Crystal	Space group	Functional	Result
NiHf<sub>2</sub>S<sub>4</sub>	C2/m	r2SCAN	electronic density of states N(E<sub>F</sub>) with SO coupling 0.20 per eV per atom; binding energy per atom relative to free atoms (SOC included) 5.48 eV/atom
NiPt9In2	P4/mmm	r2SCAN	electronic density of states N(E<sub>F</sub>) with SO coupling 0.88 per eV per atom
SrPtZn<sub>2</sub>	Pnma	r2SCAN	electronic density of states N(E<sub>F</sub>) with SO coupling 0.32 per eV per atom
MgPd<sub>7</sub>Te<sub>2</sub>	I4/mmm	r2SCAN	electronic density of states N(E<sub>F</sub>) with SO coupling 0.46 per eV per atom